Simulation summary

At the HSE level, S substituting for P (site 6 of 6) in In4Ga3P6As [Imm2] (1 in 12) shows a theoretical maximum bandgap in the neighbourhood of the Fermi energy of 1.295 eV and a theoretical energy of the lowest unoccupied state relative to the highest occupied state of 0.000 eV.
At the r²SCAN level, CsYCdBr6 [P312] shows a theoretical maximum bandgap in the neighbourhood of the Fermi energy of 3.972 eV and a theoretical energy of the lowest unoccupied state relative to the highest occupied state of 3.972 eV.
According to HSE, a neutral S monovacancy (V_S) (site 3 of 3) in Zn2SSe [P1] (simulation box of 36 atoms) has a theoretical maximum bandgap in the neighbourhood of the Fermi energy of 2.278 eV and a theoretical energy of the lowest unoccupied state relative to the highest occupied state of 2.278 eV.
At the sX-LDA level, a neutral Bi monovacancy (V_Bi) in SrBi2O6 [P6_3/mcm] (simulation box of 36 atoms) (remark: doubtful) shows a theoretical maximum bandgap in the neighbourhood of the Fermi energy of 1.371 eV. When undoped SrBi2O6 (P-31m) is measured, the optical gap is 1.93 eV (diffuse reflectance).